Simulation summary

| crystal | symmetry | functional | magnetic moment [μB/atom] |
|---|---|---|---|
| Li3Au | Fm-3m | DFT-r2SCAN | 0.00 |
| GaMoO3 | C2/c | r²SCAN+U | 0.00 |